Simulation summary

r2SCAN run on Al6MoNb in P-6m2, no. 187 finished: D(E) averaged from about 0.2 eV below to about 0.2 eV above EF = 0.605 states/eV per atom
WC run on Sn2GeC in P3m1, no. 156 finished: D(E) averaged from about 0.2 eV below to about 0.2 eV above EF = 0.268 states/eV per atom, mean Fermi speed = 4.471 10⁵ m/s
r2SCAN run on In2O2Te in I4/mmm, no. 139 finished: D(E) averaged from about 0.2 eV below to about 0.2 eV above EF = 0.181 states/eV per atom
r2SCAN run on LiAuSe in P4/mmm, no. 123 finished: D(E) averaged from about 0.2 eV below to about 0.2 eV above EF = 0.268 states/eV per atom, mean Fermi speed = 6.286 10⁵ m/s
r2SCAN run on GePb3C3Sn in Pmm2, no. 25 finished: D(E) averaged from about 0.2 eV below to about 0.2 eV above EF = 0.152 states/eV per atom
PBE+D3 run on In2NP in R3m finished: D(E) averaged from about 0.2 eV below to about 0.2 eV above EF = 0.121 states/eV per atom
PBE run on W4Ti in Fmmm, no. 69, under biaxial strain of +1.6% in the (001) plane, other dimensions fixed finished: D(E) averaged from about 0.2 eV below to about 0.2 eV above EF = 0.698 states/eV per atom, strain energy Es = 15.44 meV atom⁻¹, ⟨σ∥⟩ (tension positive) = 9.063 GPa
LDA run on K (elemental potassium) in R-3m, no. 166 finished: D(E) averaged from about 0.2 eV below to about 0.2 eV above EF = 0.804 states/eV per atom
PBEsol run on CuAsS2 in P-4m2, no. 115 finished: D(E) averaged from about 0.2 eV below to about 0.2 eV above EF = 0.266 states/eV per atom, mean Fermi speed = 6.059 10⁵ m/s
WC run on SnTaBa2O6 in P4/mmm, no. 123, (001) plane strained biaxially by +2.4% finished: D(E) averaged from about 0.2 eV below to about 0.2 eV above EF = 0.097 states/eV per atom
PBEsol run on W2TiCN2 in Amm2, no. 38 (remark: doubtful) finished: D(E) averaged from about 0.2 eV below to about 0.2 eV above EF = 0.066 states/eV per atom
LDA run on AuNi3 in R-3m, no. 166 finished: D(E) averaged from about 0.2 eV below to about 0.2 eV above EF = 1.576 states/eV per atom, mean Fermi speed = 2.225 10⁵ m/s, spin polarization around the Fermi energy = -75.56 %, maximum spin magnetic moment on a single atom = 0.647 μ_B
PBEsol run on ordered TaAs0.5P0.5 in Imm2, no. 44, under uniaxial strain of +2.25% in the [100] direction (remark: doubtful) finished: D(E) averaged from about 0.2 eV below to about 0.2 eV above EF = 0.141 states/eV per atom
PBE run on B2 RuZr finished: D(E) averaged from about 0.2 eV below to about 0.2 eV above EF = 0.304 states/eV per atom, shear modulus (VRH average) = 79.79 GPa, polycrystalline Young's modulus (Hill) = 209.0 GPa, elastic modulus C11 = 332.3 GPa, elastic modulus C12 = 108.2 GPa, elastic modulus C44 = 63.40 GPa
MS2 run on ZnTe in P63/mmc, on the lattice of MnTe finished: D(E) averaged from about 0.2 eV below to about 0.2 eV above EF = 0.288 states/eV per atom, mean Fermi speed = 4.615 10⁵ m/s
PBEsol run on InBi in Immm, +0.5% uniaxial strain along [100] finished: D(E) averaged from about 0.2 eV below to about 0.2 eV above EF = 0.441 states/eV per atom, mean Fermi speed = 11.48 10⁵ m/s, axial stress under uniaxial loading (tensile positive) = 0.447 GPa